DFT results

DFT (r2SCAN) gives hexagonal KMgAsO4 (P6_3, hexagonal) a largest longitudinal piezoelectric stress coefficient of 0.50 C/m², a largest longitudinal piezoelectric strain coefficient of 10.8 pC/N, a largest longitudinal piezoelectric voltage coefficient of 141.0 mV m/N, a largest piezoelectric shear coefficient of 11.4 pC/N, a hydrostatic piezoelectric coefficient of 6.4 pC/N and a largest coupling of a longitudinal thickness vibration of 6.0 %.
r2SCAN+U predicts that LiFeO2 (Pna21) has a largest longitudinal piezoelectric stress coefficient of 0.81 C/m², a largest longitudinal piezoelectric strain coefficient of 9.4 pC/N, a largest piezoelectric shear coefficient of 11.7 pC/N, a hydrostatic piezoelectric coefficient of 1.0 pC/N, a least principal strain coefficient in a field along the polar axis of -4.5 pC/N and a largest transverse coefficient e31,f of a clamped film of 0.68 C/m².